Simulation summary

NbPdSi (Pnma), neutral palladium vacancy defect (Vac_Pd), Pd-rich | r²SCAN | defect formation energy (no ionic relaxation) 2.39 eV | net magnetic moment change Δμ 0.0 μ_B
Ti3TaC4 (Cmmm), neutral titanium vacancy defect (Vac_Ti), site 4f at 0.25 0.25 0.5, Ti-rich | r²SCAN | defect formation energy (no ionic relaxation) 8.04 eV | net magnetic moment change Δμ 0.0 μ_B